| Crystal | Symmetry | Case | Method | Remark | Isotropic hyperfine parameter a for ⁴⁷Ti [MHz] |
|---|---|---|---|---|---|
| zircon-type HfSiO4 | - | V_O–Ti_Hf center, charge +1, spin 1/2, about Cs symmetry, nucleus: Ti with 7 O at 2.02 to 2.50 Å, part of the defect and with the most spin | PBEsol on HSE06 geometries | transition-metal guests' couplings missed their lab check; much of the isotropic part may be the PAW potential's error; the orbital term is left out, and may be large | 34.8 |
| aluminum nitride (AlN) | - | Ti_Al–Ge_Al center, charge -1, spin 1/2, about Cs symmetry, nucleus: Ti with 4 N at 1.88 to 2.20 Å and 1 Ge at 2.62 Å, part of the defect and with the most spin | PBEsol on HSE06 geometries | transition-metal guests' couplings missed their lab check; much of the isotropic part may be the PAW potential's error; the orbital term is left out, and may be large | 24.0 |
| rutile TiO2 | - | H_i–Al_Ti center, charge -1, spin 1/2, about C1 symmetry, nucleus: Ti with 6 O at 1.87 to 2.05 Å, 2.89 Å from the atom with the most spin | DD-PBE0 on HSE06 geometries | hardly checked against measurements for such a metal; much of the isotropic part may be the PAW potential's error; the orbital term is left out, and may be large | 2.58 |
| HfZrO4 | Pc | Ga on Hf's site next to Ti on Hf's site, polar orthorhombic phase, Hf and Zr in alternate (001) planes, charge 0, spin 1/2, about C1 symmetry, nucleus: Ti with 7 O at 1.85 to 2.38 Å, part of the defect, 1.85 Å from the atom with the most spin | PBEsol on HSE06 geometries | transition-metal guests' couplings missed their lab check; a lower, rearranged state exists; much of the isotropic part may be the PAW potential's error; the orbital term is left out, and may be large | 3.28 |
| gallium phosphide (GaP) | - | point defect Ti_Ga, charge 0, spin 1/2, about D2 symmetry, nucleus: Ti with 4 P at 2.42 to 2.43 Å, part of the defect and with the most spin | DD-PBE0 on HSE06 geometries | transition-metal guests' couplings missed their lab check; much of the isotropic part may be the PAW potential's error; the orbital term is left out, and may be large | 20.7 |